Calculated properties

When amorphous Si63Ca14Zn12Zr11 oxide is calculated with r2SCAN+rVV10 (remark: a learned potential made the glass), the density is 2.98 g/cc. We ran r2SCAN+rVV10 on amorphous aluminum lanthanum silicon oxide (Al0.74La0.19Si0.07O1.535) (remark: a learned potential made the glass) and found that its density is 3.883 g/cc, its modulus of elasticity in tension is 121.149 GPa, its average number of nearest neighbors per cation is 4.929, its bond length (mean) is 1.994 Å and its energy of formation ΔEf is -3.325 eV/atom. When amorphous boron silicon aluminum oxide (B0.49Si0.3Al0.21O1.65) is calculated with r2SCAN+rVV10 (remark: a learned potential made the glass), the density is 2.102 g/cc, the modulus of elasticity in tension is 49.759 GPa, the average number of nearest neighbors per cation is 3.556, the bond length (mean) is 1.550 Å and the energy of formation ΔEf is -2.785 eV/atom. We ran r2SCAN+rVV10 on amorphous hafnium magnesium oxide (Hf0.84Mg0.16O1.84) (remark: a learned potential made the glass) and found that its density is 8.86 g/cc. We ran r2SCAN+rVV10 on a-SiZrON (39.6 at.% Si, 2.5 at.% Zr, 5.2 at.% O and 52.7 at.% N) (remark: a learned potential made the glass) and found that its density is 3.265 g/cc, its modulus of elasticity in tension is 242.807 GPa, its average number of nearest neighbors per cation is 4.129, its bond length (mean) is 1.777 Å and its energy of formation ΔEf is -1.263 eV/atom. When amorphous tin aluminum indium oxide (Sn0.53Al0.4In0.07O1.765) is calculated with r2SCAN+rVV10 (remark: a learned potential made the glass), the density is 5.575 g/cc, the modulus of elasticity in tension is 142.973 GPa, the average number of nearest neighbors per cation is 5.394, the bond length (mean) is 1.986 Å and the energy of formation ΔEf is -2.278 eV/atom. We ran r2SCAN+rVV10 on a-Ge3Te4Se3 (remark: a learned potential made the glass) and found that its density is 4.88 g/cc. We ran r²SCAN on Co-P-Y-Si amorphous alloy (24 at.% P, 8 at.% Y and 6 at.% Si, balance Co) (remark: a learned potential made the glass) and found that its density is 7.10 g/cc. We ran r2SCAN+rVV10 on amorphous Nb-doped Ta2O5 (8 cation % Nb) (remark: a learned potential made the glass) and found that its density is 7.08 g/cc. We ran a learned potential on a-Se-As-Te-Ge (27 at.% As, 9.9 at.% Te and 7 at.% Ge, balance Se) and found that its density is 4.348 g/cc, its number density is 31.836 atoms/nm³ and its average coordination number Z is 2.423. When Zr-B amorphous alloy (22 at.% B, balance Zr) is calculated with r²SCAN (remark: a learned potential made the glass), the density is 6.291 g/cc, the average atomic coordination is 11.71, the bond length (mean) is 3.002 Å and the energy of formation ΔEf is -0.118 eV/atom. We ran r2SCAN+rVV10 on amorphous tantalum barium oxide (Ta0.6Ba0.4O1.9) (remark: a learned potential made the glass) and found that its density is 6.72 g/cc. When amorphous aluminum tantalum hafnium lanthanum oxide (Al0.81Ta0.07Hf0.06La0.06O1.6) is calculated with r2SCAN+rVV10 (remark: a learned potential made the glass), the density is 4.46 g/cc. We ran r²SCAN on amorphous Ni55P23Ta17W5 (remark: a learned potential made the glass) and found that its density is 10.6 g/cc. When Fe-B-W amorphous alloy (22 at.% B and 5 at.% W, balance Fe) is calculated with r²SCAN (remark: a learned potential made the glass), the density is 8.17 g/cc. When amorphous Zn50Ga27Si17Ge6 oxide is calculated with r2SCAN+rVV10 (remark: a learned potential made the glass), the density is 4.71 g/cc.